tetragonal IrNiSn<sub>4</sub> (space group P4/mmm, no. 123)
functional: r²SCAN
N(E) within ~0.2 eV of E<sub>F</sub>: 0.289 states/eV per atom

orthorhombic Nb<sub>5</sub>Al (space group Cmmm, no. 65)
functional: HSE06
N(E) within ~0.2 eV of E<sub>F</sub>: 0.720 states/eV per atom

monoclinic Hf<sub>2</sub>TaS<sub>4</sub>Se<sub>2</sub> (space group C2/m, no. 12), two-dimensional crystal, 3 layers
functional: vdW-DF-cx
N(E) within ~0.2 eV of E<sub>F</sub>: 0.342 states/eV per atom

rhombohedral Ni<sub>2</sub>AuIn<sub>4</sub>(10-11) slab (space group R-3m, no. 166), 10.7 Å film
functional: HSE12s
N(E) within ~0.2 eV of E<sub>F</sub>: 0.354 states/eV per atom

monoclinic CuInGa<sub>3</sub>(100) slab (space group P2<sub>1</sub>/m, no. 11), 11.9 Å film
functional: HSE06
N(E) within ~0.2 eV of E<sub>F</sub>: 0.282 states/eV per atom

YPd2Sn (space group Fm-3m), (110) surface, 4.7 Å film
functional: PBEsol
remark: doubtful
N(E) within ~0.2 eV of E<sub>F</sub>: 0.602 states/eV per atom

hexagonal Sc<sub>8</sub>Te(10-10) slab (space group P-62m, no. 189), 7.2 Å film
functional: HSE06
N(E) within ~0.2 eV of E<sub>F</sub>: 0.843 states/eV per atom

monoclinic AuSn<sub>2</sub> (space group C2/c, no. 15)
functional: PBEsol
N(E) within ~0.2 eV of E<sub>F</sub>: 0.402 states/eV per atom

TaSnSe4 (space group C2/m)
functional: rVV10
N(E) within ~0.2 eV of E<sub>F</sub>: 0.408 states/eV per atom
arithmetic mean of the Voigt and Reuss shear moduli: 20.19 GPa
Young's modulus (Voigt–Reuss–Hill average): 50.94 GPa
ν (Hill average): 0.262

tetragonal RhPdZnAl(110) slab (space group P4mm, no. 99), 4.3 Å film
functional: BLYP
N(E) within ~0.2 eV of E<sub>F</sub>: 0.357 states/eV per atom

IrB (iridium monoboride), slab model of the (11-20) surface, about 14 Å thick
functional: PBEsol
N(E) within ~0.2 eV of E<sub>F</sub>: 0.439 states/eV per atom

MgHf<sub>2</sub>Ni<sub>2</sub>, slab model of the (100) surface, about 7 Å thick (on the ordered crystal's own axes), with Zr for the outermost Hf
functional: HISS
N(E) within ~0.2 eV of E<sub>F</sub>: 0.558 states/eV per atom

tetragonal LaAuZn<sub>2</sub>Ge(100) slab (space group I4mm, no. 107), 6.3 Å film
functional: AM05
N(E) within ~0.2 eV of E<sub>F</sub>: 0.520 states/eV per atom

SrPdAuAs<sub>2</sub>, slab model of the (100) surface, about 9 Å thick (on the ordered crystal's own axes), with Cd for the outermost Au
functional: HSE06
N(E) within ~0.2 eV of E<sub>F</sub>: 0.278 states/eV per atom

orthorhombic SrLaCo(001) slab (space group Cmcm, no. 63), 5.9 Å film
functional: HSE06
N(E) within ~0.2 eV of E<sub>F</sub>: 0.830 states/eV per atom

hexagonal Ti<sub>4</sub>SnC<sub>2</sub>P(11-20) slab (space group P-6m2, no. 187), 7.9 Å film
functional: r²SCAN
N(E) within ~0.2 eV of E<sub>F</sub>: 0.435 states/eV per atom

monoclinic Y<sub>2</sub>Cu<sub>2</sub>Ga (space group C2/c, no. 15)
functional: r²SCAN
N(E) within ~0.2 eV of E<sub>F</sub>: 0.562 states/eV per atom

tetragonal Ta<sub>8</sub>Ru (space group I4/mmm, no. 139)
functional: PBEsol
N(E) within ~0.2 eV of E<sub>F</sub>: 0.993 states/eV per atom
arithmetic mean of the Voigt and Reuss shear moduli: 62.63 GPa
Young's modulus (Voigt–Reuss–Hill average): 171.8 GPa
elastic stiffness coefficient c<sub>11</sub>: 309.1 GPa
elastic stiffness coefficient c<sub>12</sub>: 156.8 GPa
elastic stiffness coefficient c<sub>13</sub>: 195.1 GPa

YRh4Ga2Al (space group R-3m), (10-10) surface, 6.2 Å film
functional: HSE12s
N(E) within ~0.2 eV of E<sub>F</sub>: 0.360 states/eV per atom

tetragonal Zr<sub>5</sub>Ag(101) slab (space group P4/mmm, no. 123), 9.2 Å film
functional: PBEsol
N(E) within ~0.2 eV of E<sub>F</sub>: 1.161 states/eV per atom

tetragonal Ta<sub>3</sub>Cr(110) slab (space group P4/mmm, no. 123), 4.5 Å film
functional: PBEsol
remark: doubtful
N(E) within ~0.2 eV of E<sub>F</sub>: 1.502 states/eV per atom

tetragonal MnGa<sub>3</sub>(100) slab (space group P4<sub>2</sub>/mnm, no. 136), 9.2 Å film
functional: r²SCAN
N(E) within ~0.2 eV of E<sub>F</sub>: 0.406 states/eV per atom
near-E<sub>F</sub> spin polarization: 24.83 %
largest single-site spin moment (m<sub>max</sub>): 4.197 Bohr magnetons

orthorhombic ScZr<sub>4</sub>In (space group Cmmm, no. 65)
functional: mBEEF
N(E) within ~0.2 eV of E<sub>F</sub>: 1.060 states/eV per atom

tetragonal HfPdNi(110) slab (space group I4mm, no. 107), 9.3 Å film
functional: mBEEF
N(E) within ~0.2 eV of E<sub>F</sub>: 0.616 states/eV per atom

SrAgCu, slab model of the (11-20) surface, about 11 Å thick, with Au for the outermost Ag
functional: HISS
remark: doubtful
N(E) within ~0.2 eV of E<sub>F</sub>: 0.343 states/eV per atom

Co<sub>3</sub>Pt<sub>2</sub>Al, slab model of the (110) surface, about 8 Å thick ({110} on the underlying tetragonal axes)
functional: HSE06
N(E) within ~0.2 eV of E<sub>F</sub>: 0.292 states/eV per atom
near-E<sub>F</sub> spin polarization: -29.67 %
largest single-site spin moment (m<sub>max</sub>): 2.521 Bohr magnetons

tetragonal WIr<sub>2</sub>Al(110) slab (space group P4/mmm, no. 123), 8.0 Å film
functional: PBEsol
N(E) within ~0.2 eV of E<sub>F</sub>: 0.653 states/eV per atom

monoclinic Rb<sub>4</sub>Hg<sub>2</sub>O(110) slab (space group C2/m, no. 12), 8.2 Å film
functional: PBEsol
N(E) within ~0.2 eV of E<sub>F</sub>: 0.500 states/eV per atom

cubic MgRh<sub>4</sub>Se<sub>8</sub>(001) slab (space group F-43m, no. 216), 15.6 Å film
functional: HSE06
N(E) within ~0.2 eV of E<sub>F</sub>: 0.405 states/eV per atom

rhombohedral SrAg<sub>2</sub>Zn (space group R-3m, no. 166)
functional: r²SCAN
N(E) within ~0.2 eV of E<sub>F</sub>: 0.425 states/eV per atom
avg. Fermi velocity v<sub>F</sub>: 7.912 10⁵ m/s

MgLaPd4In2 (space group R-3m), (11-20) surface, 4.5 Å film
functional: r²SCAN
N(E) within ~0.2 eV of E<sub>F</sub>: 0.450 states/eV per atom

tetragonal TaRu<sub>3</sub>Si<sub>2</sub>(101) slab (space group P4/mmm, no. 123), 11.1 Å film
functional: r²SCAN
N(E) within ~0.2 eV of E<sub>F</sub>: 0.459 states/eV per atom